DFT results

Formula & Case & Functional & WBI of the Hf–O bond to the leaving group & IAO net charge q(Hf) of the central atom [e] & IAO charge on the leaving O [e] & Wiberg bond order of the Hf–O bond being formed \\
\hline
the first transition state in the aqueous cleavage of the Hf-O bond of Hf(OH)2F-OHf(OH)3 (a cluster model of HfO2) by H2O2 (keeping its O-O bond) & 3 further explicit waters, etchant at 1 mol/L, a path on which the metal first binds the new group; at this point: Hf-O forms & ωB97M-V/SMD//B3LYP-D4 & 0.53 & 1.84 & -0.81 & 0.08 \\